Computed values

PBEsol+SOC predicts that bcc indium has a N(E) within ~0.2 eV of E_F of 0.470 states/eV per atom and a Fermi velocity averaged over the Fermi surface of 14.33 10⁵ m/s.
PBE predicts that the (010) surface of InGaN2 (Pmc21) (11.8 Å film) has an electron affinity χ of 4.61 eV.